Calculated properties

Compound, Symmetry, Case, Theory, Remark, Result
BaIn2O4, Fd-3m, -, GGA-PBEsol, -, formation energy from the elements -1.97 eV atom⁻¹
intermetallic Ca3La2(11-20), R-3m, 5.6-Å-thick slab, GGA-PBEsol, -, surface energy per unit area 0.72 J/m²
intermetallic HfPdCu(110), I4mm, 11.9-Å-thick slab, BLYP, -, E_vac − EF 3.57 eV
intermetallic MgRh2Zn, P4/mmm, "neutral Rh on the Mg site, 32-atom supercell, elemental reference states", GGA-PBEsol, -, formation energy 1.41 eV
indium aluminum sulfide InAlS3, Cmc2_1, "nanosheet, 1-layer slab", HISS, -, calculated smallest direct gap 3.820 eV
tantalum niobium chromium nitride TaNb2CrN2, P4/nmm, "(100) facet, 9.2-Å-thick slab", HSE, doubtful: it includes the strain energy of another functional's geometry, surface energy per unit area 2.89 J/m²
ScHf2NbCo8, R3m, "Rh substituting for Co (site 2 of 4), 1 in 24", r²SCAN, -, electronic density of states near the Fermi level (within about 0.4 eV) 1.228 states/eV per atom
BaGaO8P2, C2/m, "neutral O vacancy defect (site 2 of 3), periodic cell with 36 atoms", HSE, -, electronic density of states near the Fermi level (within about 0.4 eV) 0.350 states/eV per atom
Ti3TaRu3Co, P4mm, "neutral Ti vacancy (site 3 of 3), 32-atom cell, from the pure elements", r²SCAN, doubtful, formation energy 4.06 eV
Sc2N, R-3m, -, BEEF-vdW, -, electronic density of states near the Fermi level (within about 0.4 eV) 0.815 states/eV per atom
AlAs3In3P, Pmm2, "Ga-for-Al substitution, substituted fraction x = 1/4", HSE12, -, calculated largest gap near EF 1.197 eV; calculated energy separation between the highest filled and lowest empty states 1.197 eV
strontium lanthanum zinc silicide SrLaZn2Si2, P-3m1, -, r²SCAN+D4, -, formation energy from the elements -0.62 eV atom⁻¹